Calculated properties

r²SCAN predicts that Ba2NiScPO3 (space group P4/nmm) (no spin) has a formation energy from the elements of -2.59 eV/atom. r²SCAN gives NiRhP(110) (space group P4/nmm) (ISPIN = 1) a surface energy per unit area of 1.70 J/m².